| Crystal | System | Theory | Remark | Result |
|---|---|---|---|---|
| pristine (110) facet of Cu | ordered monolayer of the thiol C6H6S (R-SH → RS* + ½ H2, R = phenyl), grafting density 3.19 molecules/nm², 2 per simulation cell | rev-vdW-DF2 | without the metal adatoms that real thiolates bind; a ring has leant over, and binds through its carbons | average number of bonds to the surface 4 per molecule; average distance from the adsorbate's S to the surface Cu atoms it is bonded to 2.27 Å; average distance from the adsorbate's C to the surface Cu atoms it is bonded to 2.36 Å |
| unmodified RuAl (110) surface | ordered monolayer of the carboxylic acid C3H6O2 (R-COOH → RCOO* + ½ H2, R = ethyl), grafting density 5.32 molecules/nm², 2 per simulation cell | rev-vdW-DF2 | r2SCAN+rVV10's magnetism here may be an artefact | average number of bonds to the surface 2 per molecule; average distance from the adsorbate's O to the surface Al atoms it is bonded to 1.90 Å; average distance from the adsorbate's O to the surface Ru atoms it is bonded to 2.12 Å |